Simulation summary

Within DFT-r2SCAN, MgSn (space group R-3m) is found to have an ωp of 7.77 eV, an rms electron group velocity at EF of 14.5 ×10⁵ m/s, a product of resistivity and mean free path of 12.3 ×10⁻¹⁶ Ω m², a lowest Drude plasma frequency of 2.75 eV, an ωp,max of 9.31 eV and a ρ × λ (best axis) of 8.77 ×10⁻¹⁶ Ω m².